Calculations on tetragonal InP (P4_2/mnm) with WC (remark: doubtful: it includes the strain energy of another functional's geometry) yield an E − EZB of 71.10 meV per atom.
With HSE, we obtain for hexagonal RuNi2Cu (P-6m2) (-0.5% equibiaxial strain in (11-20)) a volume of 11.6 Å^3/atom.